Simulation summary

substitutional fluorine impurity (F_O) in an amorphous oxide of In and Zn in the atomic ratio 1:1; HSE06 (remark: a learned potential made the glass; not checked against measurements; some sites trap no further electrons; some of its traps are shallow in r2SCAN, and may ionise in a larger cell); spread (1σ) of the +1/-1 defect transition level over sites: 0.57 eV
clean Si-Co-Si trilayer-terminated CoSi2(111), surface Si atom (bonded to 3 Co and 2 Si, and to N of the adsorbate; level with the adsorbate-free surface's top heavy atom; one of 3 alike) beside intact adsorbed Ti(NMe2)4, adsorbed at an areal density of 0.91/nm²; r²SCAN ΔSCF on r²SCAN+rVV10 geometries (remark: its lab check passed, but had no case like this); binding energy Eb of the silicon 2p3/2 level with respect to the Fermi energy after calibration to one experimental line: 99.39 eV; Si 2p3/2 chemical shift referenced to the substrate's own Si 2p3/2 line: 0.00 eV; Si 2p3/2 initial-state shift vs. the substrate line: -0.03 eV; final-state component of the Si 2p3/2 CLS (referenced to the substrate line): 0.03 eV
reaction of the SiO2 model cluster Si(OSiH3)2F-OSiH3 with two molecules of HF in water that breaks the Si–O bond, 1 M pre-complexed etchant, +3 explicit H2O, associative route, alternative to the lowest route found; LC-ωPBE-D3(BJ)/SMD//B3LYP-D4 (remark: this method missed its lab check); free energy of activation ΔG_act (25 °C, max. rise from reactants or any prior minimum): 63.5 kJ/mol
Ru (0001), bare, reaction C4H7O* + H2O → butanal + OH* at a full inhibitor layer of butanal (bound by butanal → C4H7O* + ½ H2; 3.8 per nm²), supercell area 1.57 nm², p_gas = 10 Pa; transition-state theory on r²SCAN+rVV10 (remark: this method missed its lab check on layers' densities and losses; includes a rearrangement of the surface; the loss may only thin the layer); log₁₀ of the net reaction rate per surface site (s⁻¹) at 150 °C, side reactions ignored: -1.6; log₁₀ of the net reaction rate per surface site (s⁻¹) at 250 °C, side reactions ignored: -0.1; log₁₀ of the net reaction rate per surface site (s⁻¹) at 350 °C, side reactions ignored: 0.5; log₁₀ of the net reaction rate per surface site (s⁻¹) at 450 °C, side reactions ignored: 0.6
non-crystalline Si3N4 with 4.3 surface NH2 and 4.3 surface NH per square nanometer, RuO4 adsorbed on a full inhibitor layer of trichloro(propyl)silane (bound by Si(nPr)Cl3 + H* → SiC3H7Cl2* + HCl; 2.6 per nm²), less one molecule per cell,, 1.16 nm² supercell; r²SCAN+rVV10 (remark: not checked against measurements; one patch of a glass that a learned potential made; the slab has a lower form); energy of molecular adsorption, with negative values meaning bound: -0.62 eV
gaseous S(O)H, name: hydridooxosulfur; CCSD(T)//ωB97X-D3(BJ); electron affinity (adiabatic): 1.26 eV
gas-phase reaction Ge(SH)4 → Ge(SH)3 + SH; ωB97M-V//PBE0-D3(BJ) (remark: not checked against measurements); bond dissociation enthalpy (BDE) at 298 K: 299.0 kJ/mol; Gibbs free energy of reaction at 298 K and 1 bar: 252 kJ/mol; Gibbs free energy of reaction at 500 K and 1 bar: 219 kJ/mol; Gibbs free energy of reaction at 700 K and 1 bar: 187 kJ/mol
Ce-doped monoclinic HfO2 (P21/c) with 12.5% of cation sites substituted, stress-free, Hf28Ce4O64 SQS supercell, one configuration; r²SCAN+rVV10; minimum pseudocubic lattice parameter: 5.158 Å; intermediate pseudocubic lattice parameter: 5.221 Å; largest of the three pseudocubic cell lengths: 5.319 Å
amorphous InGaZnO4, In atom (bonded to 6 O at 2.07 to 2.28 Å), defect-free, quenched sample 2; r²SCAN with semicore states (remark: such values missed their lab check, which had only other elements; a learned potential made the glass); QCC C_Q for In-115: -171 MHz
an isolated pair of neutral P and Fe atoms, lowest electronic state found, relative to the separate atoms; scalar-relativistic Hartree-Fock (remark: not checked against measurements); energy relative to the separated atoms at R = 0.2 Å: 7483.5 eV; energy relative to the separated atoms at R = 0.25 Å: 4772.0 eV; energy relative to the separated atoms at R = 0.3 Å: 3119.4 eV; energy relative to the separated atoms at R = 0.35 Å: 2115.7 eV; energy relative to the separated atoms at R = 0.4 Å: 1486.6 eV; energy relative to the separated atoms at R = 0.45 Å: 1070.8 eV
gaseous BH2(NH3), name: amminedihydridoboron; r²SCAN-D4//ωB97X-D3(BJ) (remark: not checked against measurements); vertical IE: 6.35 eV; adiabatic IE: 5.86 eV; adiabatic electron affinity (optimised anion fragmented but still loosely held together): 1.38 eV; anion vertical detachment energy (anion consists of loosely bound fragments): 1.44 eV
splitting of an adsorbed SiH2SiH2 molecule into 2 SiH2 adspecies on Mo(111); harmonic transition-state theory on optB88-vdW//rev-vdW-DF2 (remark: the same calculation in rev-vdW-DF2 missed its lab check on barriers; the barrier may be too low, as DFT didn't follow the whole path; the saddle is mainly another motion than the bond's breaking); log10 of the forward rate constant in s⁻¹ at 200 °C: 7.1; log10 of the forward rate constant in s⁻¹ at 300 °C: 8.2; log10 of the forward rate constant in s⁻¹ at 400 °C: 9.0; log10 of the backward rate constant in site⁻¹ s⁻¹ at 300 °C and unit coverages: -1.9
gas-phase reaction In(iPr-fmd)3 → In(iPr-fmd)2 + iPr-fmd, iPr-fmd: N,N'-diisopropylformamidinato; a collision-limit estimate on ωB97M-V//PBE0-D3(BJ) (remark: not checked against measurements); log10 of an upper bound on the high-pressure rate constant in s⁻¹ at 200 °C: -15.9; log10 of an upper bound on the high-pressure rate constant in s⁻¹ at 300 °C: -9.1; log10 of an upper bound on the high-pressure rate constant in s⁻¹ at 400 °C: -4.3
two H at a single O vacancy site in amorphous In Ga oxide with In and Ga in the atomic ratio 3:1, site average; HSE06 (relaxed in HSE06) (remark: a learned potential made the glass; not checked against measurements; in r2SCAN it would probably ionise first at some sites); lowest Em for one H jump from metal to metal, charge 0: 0.79 eV
reaction [In(H2O)6]³⁺ + C4H5NO4²⁻ ⇌ [In(C4H5NO4)(H2O)3]⁺ + 3 H2O in aqueous solution, ligand, in any protonation state: L-aspartate; r²SCAN-D4/SMD//B3LYP-D4 with no outer waters (remark: the same calculation in ωB97M-V/SMD missed its lab check; the method's mean absolute error on like measurements is 8.8 log units); log10 of the stability constant at 25 °C: 28.4
Si-doped monoclinic ZrO2 (P21/c) with 6.25% of cation sites substituted, on a (111) polar-phase template at +2% epitaxial strain, in its own energetically favored orientation, one Zr30Si2O64 quasirandom configuration; LDA (remark: not checked against measurements); calculated VBM–CBM gap (counting any defect levels): 3.7 eV
gas-phase dissociation ZrCl2(NEt2) → ZrCl(NEt2) + Cl; r²SCAN-D4//ωB97X-D3(BJ) (remark: not checked against measurements; a ground state's spin is unsure); bond cleavage energy at 0 K: 5.39 eV
gaseous SiCl(SH), name: chloro(sulfanyl)silicon; ωB97M-V without VV10//ωB97X-D3(BJ) (remark: not checked against measurements); mean static electronic polarizability ⟨α⟩: 9.97 Å3
Ta2C [P-3m1], Al migration by the vacancy mechanism, on Ta's site, paired with a vacancy of Ta; RPBE on r²SCAN geometries (remark: the same calculation in r2SCAN missed its lab check); diffusion activation energy at constant vacancy concentration: 2.75 eV
HfCl4 adsorbed on hydroxylated m-HfO2(-111), 2.3 terminal + 2.3 bridging OH nm⁻², non-dissociative adsorption, θ = 0.76 nm⁻²; RPBE-D3//r²SCAN+rVV10 (remark: not checked against measurements; partly dissociated, with a bond stretched by over 18%; at best metastable, as a reacted form is lower in r2SCAN+rVV10; a bond of the surface opens); energy of adsorption, negative when adsorption is favorable: -2.37 eV
isolated neutral Ti–Mo atom pair, zero of energy at infinitely separated atoms, lowest electronic state obtained; scalar-relativistic ωB97M-V (remark: not checked against measurements); energy relative to the separated atoms at R = 0.6 Å: 895.4 eV; energy relative to the separated atoms at R = 0.7 Å: 523.9 eV; energy relative to the separated atoms at R = 0.8 Å: 299.7 eV; energy relative to the separated atoms at R = 0.9 Å: 173.3 eV; energy relative to the separated atoms at R = 1 Å: 101.9 eV; energy relative to the separated atoms at R = 1.1 Å: 60.09 eV
missing O atom with H added, near the boundary of amorphous Al2O3 on amorphous InGaZnO4, 2.5 Å deep in a-InGaZnO4, measured from interface 2; r²SCAN (remark: one site in one model; a nearby site is lower; a lower state of another sort isn't counted; a lower structure may be missing; the passivant doesn't stay bonded at the defect; includes a wider rearrangement of the stack; its depth differs with its charge; not checked against measurements); energy gain on capture of a free H atom (positive if bound), Fermi level at the a-InGaZnO4 valence band maximum: 5.47 eV; dissociation energy for release of a free H atom, EF at midgap of a-InGaZnO4: 4.71 eV
otherwise H-covered Si(001)-2×1, reaction Si2H5* + H* → SiH2* + SiH4(g) (elimination from an adsorbed fragment; the group's SiH3 leaves with the other site's H, and its Si atom bonds to that site) at the two atoms of one dimer (Ge-Si2H5 and Ge-H), 2.36 nm² cell; transition-state theory on rev-vdW-DF2//r²SCAN+rVV10 (remark: not checked against measurements; a lower path may exist); log₁₀ of the first-order rate constant for barrier crossing at 400 °C, in s⁻¹: -1.4; log₁₀ of the first-order rate constant for barrier crossing at 600 °C, in s⁻¹: 2.4; log₁₀ of the first-order rate constant for barrier crossing at 800 °C, in s⁻¹: 4.8; log₁₀ of the first-order rate constant for barrier crossing at 1000 °C, in s⁻¹: 6.4
Si(NCO)4 adsorbed on the clean Cu(111) surface, non-dissociative adsorption, θ = 1.14 nm⁻²; vdW-DF2 (remark: the same calculation in r2SCAN+rVV10 missed its lab check); energy of adsorption, negative when adsorption is favorable: -0.54 eV
bare W(110), reaction HfCp(NMe2)3 → C11H22HfN3* + H* (by C-H scission; HfCp(NMe2)3 = (cyclopentadienyl)tris(dimethylamido)hafnium) at a full inhibitor layer of trimethylamine (bound by NMe3 → C3H8N* + ½ H2; 3.4 per nm²), 1.48 nm² cell, gas at 10 Pa; transition-state theory on r²SCAN+rVV10 (remark: not checked against measurements; a product has no bond to the surface, and might desorb; assumes that the H is carried off; the inhibitors move aside, over an unknown barrier; with estimated vibrations); log₁₀ of the net reaction rate per surface site (s⁻¹) at 150 °C, side reactions ignored: -16.4; log₁₀ of the net reaction rate per surface site (s⁻¹) at 250 °C, side reactions ignored: -14.6; log₁₀ of the net reaction rate per surface site (s⁻¹) at 350 °C, side reactions ignored: -13.4
reactant complex of the gas-phase oxidative addition Rh(EtCp)(CO) + HCl → RhH(EtCp)Cl(CO), S = 0; PBE0-D3(BJ)//ωB97X-D3(BJ) (remark: not checked against measurements); H − H(separated reactants) at 298 K: -64.1 kJ/mol
SiHOC(CH3)(CHC(CH3)(O))(a) → SiOC(CH3)(CHC(CH3)(O))(a) + H(a) on nickel(111); harmonic transition-state theory on optB88-vdW//rev-vdW-DF2 (remark: the same calculation in rev-vdW-DF2 missed its lab check on barriers); log10 of the forward rate constant in s⁻¹ at 200 °C: 8.5; log10 of the forward rate constant in s⁻¹ at 300 °C: 9.4; log10 of the forward rate constant in s⁻¹ at 400 °C: 10.0; log10 of the backward rate constant in site⁻¹ s⁻¹ at 300 °C and unit coverages: 8.6
H-covered GaN(0001), reaction InCH3(g) + H* → InH(CH3)* (insertion in a surface bond) at a surface Ga atom, H on three top atoms in four, 1.05 nm² cell; r²SCAN+rVV10; ZPE contribution to the surface reaction barrier Ea, referenced to the adsorbed reactant: -0.04 eV; zero-point energy correction to the transition-state energy relative to the separated reactants: 0.04 eV; ΔZPE_ads before reaction: 0.08 eV
Hf(NMe2)4 adsorbed on fluorinated β-Ga2O3(010), with 2.9 terminal F and 8.7 bridging F per nm², non-dissociative adsorption, θ = 0.73 nm⁻²; r²SCAN+rVV10 (remark: the surface is metastable, as it has a lower form; a bond of the surface opens); adsorption-induced deformation energy of the surface: 2.15 eV; adsorbate deformation energy: 1.79 eV; interaction energy between the deformed adsorbate and the deformed surface: -7.95 eV; change in nonlocal dispersion energy on adsorption: -0.98 eV
SiH3SiH2* → SiH3* + SiH2* over the Si-terminated (011) facet of PtSi (b < a < c); optB88-vdW//rev-vdW-DF2 (remark: the same calculation in rev-vdW-DF2 missed its lab check); activation barrier relative to the adsorbed reactant: 0.82 eV
gas-phase ion-pair formation e⁻ + Mo(NtBu)2Cl2 → Mo(NtBu)2Cl⁺ + Cl⁻ + e⁻; ωB97M-V//ωB97X-D3(BJ) (remark: not checked against measurements); thermodynamic threshold energy at 0 K: 7.92 eV
isolated neutral O–Bi atom pair, collision: head-on, energy: CM frame, electronic state: lowest found; scalar-relativistic ωB97M-V (remark: not checked against measurements); minimum internuclear distance at a collision energy of 300 eV: 0.731 Å; minimum internuclear distance at a collision energy of 1000 eV: 0.511 Å; minimum internuclear distance at a collision energy of 3000 eV: 0.343 Å